Within r2SCAN on r2SCAN+rVV10 geometries, the reaction Ge-Se + H2S → Ge-SH + H-Se of one molecule with one Ge-Se bond in amorphous GeSe2 (at one 2.44 Å bond picked for a low transition state, with the attacked Ge bonded to 2 Se, and the leaving Se to 2 Ge at an angle of 94° to the bond) (remark: barely checked against measurements; a learned potential made the glass; probably about 0.2 eV too low, to judge by coupled cluster on molecules; the attacked bond doesn't fully break) is found to have a relative TS energy ΔETS (w.r.t. the gas-phase reactant and guest-free glass) of 0.70 eV and a barrier to reaction from the molecule's energetically most favourable state beside the bond of 0.50 eV.